Computed values

AlScIrPt (F-43m) was studied in r²SCAN+rVV10, where its computed band gap equals 0.00 eV.